Within LAK on r²SCAN geometries, an O atom (bonded to 1 In, 2 Ga and 1 Zn; 3.82 Å from the defect) at interstitial H (charge -1; as H on metal; nearest metals Zn at 1.7 Å, In at 1.8 Å, Ga at 2.5 Å, Zn at 3.3 Å and Zn at 3.3 Å) in amorphous phase of InGaZnO4 (270 K/ps quench) (remark: such values missed their lab check; a learned potential made the glass; usually not the lowest form at this charge) is found to have a ¹⁷O quadrupolar coupling constant C_Q of 2.03 MHz.

Within B2GP-PLYP-D3(BJ)//ωB97X-D3(BJ), the gas-phase dissociation Mo(NtBu)Me2 → MoMe2 + NtBu (remark: not checked against measurements) is found to have a BDE at 0 K of 4.80 eV.